Simulation summary

tetragonal Bi4ZnMgCa2 (I-4m2), neutral O in an interstitial position, 32-atom cell | GGA-PBEsol | average DOS within approximately ±0.4 eV of the Fermi level: 0.252 states/eV per atom
trigonal Ta2ZrK3O9 (P-3m1), neutral native O interstitial, 45-atom cell | GGA-PBEsol | average DOS within approximately ±0.4 eV of the Fermi level: 0.458 states/eV per atom
trigonal Al3Ni2Ru (P-3m1), neutral Al on the Ru site, 36-atom cell | r²SCAN | average DOS within approximately ±0.4 eV of the Fermi level: 0.444 states/eV per atom
BaCu4As2 (R-3m), S substituting for As, 1 in 8 | BEEF-vdW | average DOS within approximately ±0.4 eV of the Fermi level: 0.262 states/eV per atom